InC (indium carbide) (space group Fm-3m); GGA-PBEsol; C44 57.10 GPa; Poisson's ratio (Voigt–Reuss–Hill average) 0.305; longitudinal wave speed cL in a polycrystal 5.428 km/s; polycrystalline transverse sound velocity 2.877 km/s; Debye temperature ΘD from the average sound velocity 402.3 K
ordered ZnS0.5Te0.5 (space group R3m); Stillinger-Weber (force field); C44 28.08 GPa; Poisson's ratio (Voigt–Reuss–Hill average) 0.330; longitudinal wave speed cL in a polycrystal 5.381 km/s; polycrystalline transverse sound velocity 2.711 km/s; Debye temperature ΘD from the average sound velocity 312.6 K
Ba4PbO5 (barium lead oxide) (space group I4/mmm); SevenNet-0 (machine-learned potential); C44 30.16 GPa
HfMoS4 (space group P-6m2); rev-vdW-DF2; C44 9.10 GPa; Poisson's ratio (Voigt–Reuss–Hill average) 0.294